Simulation summary

Compound & Space group & Case & Theory & Remark & Result \\
\hline
Al$_{2}$Ti & Cmmm & top-surface normal (010), J in the surface plane, J ⊥ [100], single crystal, p = 0, b > a setting & r2SCAN + a Boltzmann size-effect model & not checked against measurements; its bulk resistivity comes from a calculation that missed its lab check & thin-film resistivity at 295 K and 5 nm thickness 44.2 μΩ cm; thin-film resistivity at 295 K and 10 nm thickness 33.7 μΩ cm; thin-film resistivity at 295 K and 20 nm thickness 27.7 μΩ cm \\
GaN(0001) surface with 75% of the surface Ga sites terminated by OH and 25% by H$_{2}$O & - & band of the O-H stretch of OH bonded to Ga (3 modes per cell), A$_{cell}$ = 1.0 nm² & r2SCAN+rVV10 & the slab has an unscreened polarization field & average length of the bonds undergoing the stretching vibration 0.965 Å; Cartesian spring constant between the bonded atoms along the internuclear axis 48.6 eV/Å² \\
an isolated pair of neutral Mo and Ir atoms & - & lowest electronic state found, head-on collision, by centre-of-mass energy & scalar-relativistic r2SCAN & not checked against measurements & closest-approach distance at 300 eV 0.952 Å; closest-approach distance at 1000 eV 0.723 Å; closest-approach distance at 3000 eV 0.530 Å \\
gas-phase reaction Si(tBu)(OMe)3 → SiH(OMe)3 + Me2C=CH2 & - & - & PBE0-D3(BJ) & - & magnitude of the imaginary frequency at the transition state 659 cm⁻¹; d$_{TS}$(C-H), breaking bond 1.720 Å; d$_{TS}$(Si-C), breaking bond 2.164 Å; forming Si-H bond length in the transition state 1.597 Å \\
polar orthorhombic (Pca21) Hf0.5Zr0.5O2 with Ce on 6.25% of the cation sites & - & (111) film at -1% biaxial strain, one quasi-random Hf15Zr15Ce2O64 cell, uniform polarization reversal through the tetragonal structure & r2SCAN+rVV10 & not checked against measurements & ferroelectric switching barrier 54.1 meV per formula unit; energy of the polarization-reversed state with respect to the starting state, for a fixed dopant arrangement 6.0 meV per formula unit; ½ΔP on switching, c-axis component 53.7 μC/cm²; spontaneous polarization P$_{s}$ perpendicular to the film plane 31.7 μC/cm² \\
gas-phase reaction Hf(CH3O)3Cp + SiH(NH2)3 → HfH(CH3O)2Cp + Si(NH2)3(OCH3) & - & second reactant: a molecular model of a hydride on nitride; surface modeled: silicon nitride & ωB97X-D3(BJ) & - & Hf–H internuclear separation for the new bond in the first-listed product 1.86 Å; MBO(Hf–H) for the new bond in the first product 0.96; Hirshfeld atomic charge of hafnium in product 1 0.62 e; r_Si–O (new bond in product 2) 1.65 Å; Si-O Mayer BO (bond formed, product 2) 1.14; net charge on Si in the second product from Hirshfeld population analysis 0.49 e \\
Al (aluminium) & Fm$\bar{3}$m & cleavage fracture on a (111) plane decorated with Ir_Al substitutional defects, iridium sheet concentration 3.63/nm², equivalent to 1 in every 4 primitive planar cells, neutral supercell, split at an interlayer distance of 2.30 Å & r²SCAN & - & traction at a rigid opening displacement of 2.2 Å 2.72 GPa \\
aqueous oxidation of the Si-H bond of Si(AsH2)(SiH3)(OH)-H (a cluster model of silicon with arsenic) by H2O2 & - & microsolvated by 3 additional H2O, c(etchant) = 1 mol/L, oxidation in multiple steps & LC-ωPBE-D3(BJ)/SMD//B3LYP-D4 & this method missed its lab check & ΔG of the reactant complex vs. separated reactants (25 °C) 21.6 kJ mol⁻¹; ΔG$_{IM}$ relative to the sum of the isolated reactants (adduct intermediate, T = 25 °C) 76.3 kJ mol⁻¹; relative Gibbs energy of TS2 at 25 °C (forming H-O, breaking Si-H and O-O, transferring H, separated reactants = 0) 142.0 kJ mol⁻¹; Gibbs free energy of the product complex relative to the separated reactants at 25 °C -422.2 kJ mol⁻¹ \\
fully strained (unrelaxed in-plane) epitaxial Re layer on Cu(111) & - & - & r2SCAN+rVV10 & - & lattice mismatch strain with respect to the film's own hcp (0001) (positive for a film in tension) -8.5 % \\
zincblende carborundum & - & v$_{Si}$, 3C polytype, charge -1, spin 3/2, about Td symmetry, nucleus: Si with 4 C at 1.88 to 1.89 Å, 4.73 Å from the atom with the most spin, mean of 12 alike & HSE & - & site spin magnetisation (Voronoi-cell integration) -0.001 electrons \\
a-Al$_{2}$O$_{3}$ with a surface OH coverage of 7.2 per nm² & - & reaction O-H* + WCl5 → O-WCl4* + HCl at a full inhibitor layer of acetic acid (bound by AcOH + OH* → C2H3O2* + H2O; 5.4 per nm²), less one molecule per cell,, slab cell with a surface area of 1.11 nm² & optB88-vdW//r2SCAN+rVV10 & not checked against measurements; from a constrained structure, not a true saddle; one patch of a glass that a learned potential made; the reference layer relaxed to a lower form; the slab has a lower form & TS energy relative to separated reactants 1.37 eV; surface reaction barrier starting from the adsorbed state 3.07 eV; shift of the transition-state energy by the inhibitor, inhibited less uninhibited surface, each at its best site 2.77 eV \\
free-standing (112)-oriented anatase TiO$_{2}$ film (I41/amd, 6 cation layers thick) & - & 29 Å² surface cell, 3 H$_{2}$O added to each of the top and bottom faces & r2SCAN+rVV10 & not checked against measurements & net Bader charge averaged over surface H$_{2}$O units each bonded to 1 metal ion 0.01 e \\
isolated neutral La–La diatomic system & - & lowest electronic state found, unrestricted calculation & scalar-relativistic CCSD(T) & unlike r2SCAN's & N$_{α}$ − N$_{β}$ at R = 2 Å 0.00; N$_{α}$ − N$_{β}$ at R = 2.6 Å 0.00 \\
Co substituting for Ir at the Σ3 (112)[1-10] symmetric tilt grain boundary in CsCl-type IrAl & - & one solute atom per 0.88 nm² & RPBE & not checked against measurements & segregation energy at the most stable site, relative to a substitutional site in bulk IrAl (negative = favorable segregation) -0.01 eV \\
antipolar orthorhombic (Pbca) ZrO2 with Y on 3.12% of the cation sites and F on 1.56% of the anion sites & - & stress-free, one quasi-random Zr31YO63F cell & r²SCAN & not checked against measurements & pseudocubic lattice parameter, shortest axis 5.054 Å; intermediate edge length of the pseudocubic cell 5.111 Å; maximum pseudocubic lattice parameter 5.276 Å \\
C on the Si site at the (011) twin boundary in C54 TiSi$_{2}$ & - & Si site, 1.5 Å from GB plane, Γ = 1/(1.13 nm²), axes a < b < c & r²SCAN & not checked against measurements & E$_{seg}$ vs. substitutional solute in bulk TiSi$_{2}$ (E$_{seg}$ < 0: segregation favored) -0.14 eV \\
pristine Ru(0001) & - & surface Ru atom (bonded to 9 Ru, and to W of the adsorbate; 0.1 Å above the adsorbate-free surface's top heavy atom) beside the adsorbed product of the step WCl5 → WCl4* + Cl*, θ = 0.99 nm⁻² & PBEsol ΔSCF on r2SCAN+rVV10 geometries & its lab check passed, but had no case like this; the product may have lower forms & Ru 3d5/2 XPS peak position on a Fermi-referenced binding-energy scale calibrated with one measured line 279.88 eV; Ru 3d5/2 binding energy shift relative to the substrate peak -0.11 eV \\
dissociative ionization of gaseous CHF$_{2}$CH$_{2}$ to CHF$_{2}$⁺ + CH$_{2}$ + 2e⁻ by electron impact & - & parent molecule: 2,2-difluoroethyl radical & B2GP-PLYP-D3(BJ)//ωB97X-D3(BJ) & not checked against measurements & thermochemical threshold E$_{th}$(0 K) 13.02 eV \\
the gas-phase ion-pair formation e⁻ + HfO(OH) → HfO⁺ + OH⁻ + e⁻ & - & - & PBE0-D3(BJ)//ωB97X-D3(BJ) & not checked against measurements & thermochemical threshold E$_{th}$(0 K) 10.95 eV \\
the aqueous equilibrium [Ni(H2O)6]²⁺ + C8H4O4²⁻ ⇌ [Ni(C8H4O4)(H2O)5] + H2O & - & ligand, in any protonation state: phthalate & r2SCAN-D4/SMD//B3LYP-D4 with no outer waters & the same calculation in ωB97M-V/SMD missed its lab check; the method's mean absolute error on like measurements is 8.8 log units & base-10 logarithm of the binding constant K at 25 °C 14.0 \\
amorphous Si$_{4}$O$_{5}$N$_{2}$ network & - & one NO molecule, in one cell's bottleneck window, ringed by 7 Si, 3 N and 4 O, centered 2.13 Å from the nearest glass atom before guest insertion, minimum guest–host separation 2.39 Å (N–O) & transition-state theory on r2SCAN+rVV10 & not checked against measurements; a learned potential made the glass; the search can miss sites where the gas takes an electron or reacts; uncertain by an order of magnitude or more; a real film may be far more permeable & cell-specific log10 permeability (mol/(m s Pa), dilute gas, T = 25 °C) -44.5; cell-specific log10 permeability (mol/(m s Pa), dilute gas, T = 200 °C) -33.9; cell-specific log10 permeability (mol/(m s Pa), dilute gas, T = 400 °C) -28.4; cell-specific log10 permeability (mol/(m s Pa), dilute gas, T = 900 °C) -22.8 \\
Si2H6 adsorbed on Mo(111) & - & - & rev-vdW-DF2 & some starts fell apart, so it may be short-lived & shortest adsorbate-to-substrate Si–Mo bond distance 2.60 Å; shortest adsorbate-to-substrate H–Mo bond distance 1.85 Å; longest silicon-hydrogen bond length in the adsorbate 1.78 Å; adsorbate Si–Si bond length 2.35 Å \\
rutile TiO$_{2}$ with 2 Ti replaced by Bi and 1 oxygen vacancy in a supercell of 8 formula units & - & lowest-energy arrangement identified, zero stress, space group Cm (No. 8) & HSE06 on r2SCAN+rVV10 geometries & not checked against measurements & calculated band gap E$_{g}$ 3.26 eV \\
the gas-phase dissociation PMe2Ph → PMePh + CH3 & - & - & B2GP-PLYP-D3(BJ)//ωB97X-D3(BJ) & not checked against measurements & bond strength (BDE, 0 K) 2.94 eV \\
clean Si(111)-(2×2) with adatoms & - & reaction SiH2Cl2(g) → SiH2Cl* + Cl* (dissociative adsorption; SiH2Cl goes to the Si rest atom and Cl to the Si adatom) at an adatom and the nearest rest atom (bare Si and bare Si), lateral cell area of 1.54 nm² & RPBE//r2SCAN+rVV10 & r2SCAN+rVV10 missed its lab check on barriers & barrier height referenced to the adsorbed state 0.46 eV; transition state energy with respect to the isolated reactants 0.64 eV; reverse barrier 2.03 eV; energetic span of the reaction path (largest rise from any state to a later one) 0.64 eV \\
amorphous Ta2O5 & - & one H2O molecule, at one cell's bottleneck, centred 1.58 Å from the nearest atom of the undisturbed glass, closest contact H to O 1.45 Å & PBE0-D3(BJ) on r2SCAN+rVV10 geometries & not checked against measurements; a learned potential made the glass; bonds of the glass change; for the intact gas, which may also react with the glass; the gas reacts beyond the saddle; one of the path's saddles is unconfirmed, so the barrier may be too low; a lower path may be missing & permeation barrier (highest point on the lowest-barrier path through the glass, relative to the free gas) 1.63 eV; diffusion energy barrier ΔE$_{diff}$ (top of the easiest pathway through the glass, with the lowest-energy site as zero) 2.29 eV \\
CH3-precovered Rh(111) (6.4 CH3 per nm²) with adsorbed RhCl(PF3)2 & - & surface cell area 1.57 nm² & RPBE//rev-vdW-DF2 & the same calculation in rev-vdW-DF2 missed its lab check on clean surfaces; it may split as it lands & coverage-induced change in adsorption energy from the clean surface (positive if weaker) 0.97 eV \\
amorphous phase of InGaZnO$_{4}$ (270 K/ps quench) & - & In atom (bonded to 6 O; to 5 O without the defect; 3.20 Å from the defect) at an O vacancy holding two H (charge +2; as one H on metal and a hydroxyl; the missing O was bonded to 3 Zn; nearest metals Zn at 1.8 Å, Zn at 2.2 Å, Zn at 2.5 Å, Zn at 3.2 Å and In at 3.7 Å) & LAK on r2SCAN geometries & such values missed their lab check, which had only other elements; a learned potential made the glass & ¹¹⁵In quadrupolar coupling constant C_Q -187 MHz \\
amorphous 1:2:1 indium-gallium-zinc oxide & - & Zn atom (bonded to 4 O; 3.41 Å from the defect) at an O vacancy (charge +2; the missing O was bonded to 1 In and 2 Ga; nearest metals In at 1.8 Å, Ga at 2.1 Å, Ga at 2.9 Å, Zn at 3.2 Å and Ga at 3.3 Å) & r²SCAN & not checked against measurements; a learned potential made the glass; without the cell's charged background, about 0.2 eV higher per unit of positive charge; with the core hole its sign may differ & initial-state Zn 1s core-level binding energy shift relative to the Zn average in the defect-free film 0.55 eV; Zn 1s BE shift (initial state only, same atom, defective minus pristine) 0.41 eV \\
S substituting for Si at the coincidence interface of C54 TiSi2(001) with Ru(0001) & - & 0.79 nm²/solute atom, surface cells 1:3, twist θ = 29.9°, ε(Ru) = 2% and 1.4%, a < b < c & r²SCAN & this method missed its lab check; an idealized interface, with no sites tried inside the Ru; the conductor would break within itself first & effect of solute on work of separation, per solute atom, Rice-Wang (positive = cohesion-enhancing, negative = embrittling), TiSi$_{2}$-side fracture surface carrying the solute -1.42 eV; ΔW$_{sep}$/A, solute on the TiSi$_{2}$ fracture surface -0.29 J/m^2 \\
gas-phase reaction V(NEtMe)4 → V(NEtMe)3 + NEtMe & - & - & a collision-limit estimate on ωB97M-V//PBE0-D3(BJ) & not checked against measurements & common logarithm of an upper bound on the high-pressure-limit rate constant in s⁻¹ at 200 °C -9.1; common logarithm of an upper bound on the high-pressure-limit rate constant in s⁻¹ at 300 °C -3.9; common logarithm of an upper bound on the high-pressure-limit rate constant in s⁻¹ at 400 °C -0.3 \\
gas-phase ion-pair formation e⁻ + RuMe(CO) → Ru(CO)⁺ + CH3⁻ + e⁻ & - & - & PBE0-D3(BJ)//ωB97X-D3(BJ) & not checked against measurements & thermochemical threshold E$_{th}$(0 K) 9.94 eV \\